First-principles data

compound  space group  case  functional  theoretical widest gap near the Fermi level [eV]  theoretical gap between filled and empty levels [eV]
Ga3BAs4  P1  point defect Hg_B, 1 of 4 replaced  HSE06  1.232  0.000